Simulation summary

Task: estimate the r²SCAN + transition-state theory with r²SCAN vibrations result for palladium silicide (P-62m) (stoichiometric composition) (remark: this method missed its lab check on diffusion in compounds; the vibrations may not be converged with the k-points; the crystal distorts easily, so it may depend on the cell; may be far off, as the crystal is nearly unstable; a lower path may exist).
Answer: log10 of the net-transport (not tracer) diffusivity of Pd in cm²/s at 100 °C (along c) -27.5, log10 of the net-transport (not tracer) diffusivity of Pd in cm²/s at 300 °C (along c) -19.3, log10 of the net-transport (not tracer) diffusivity of Pd in cm²/s at 400 °C (along c) -17.1 and prefactor of the net-transport (not tracer) diffusivity of Pd (along c) 4e-05 cm²/s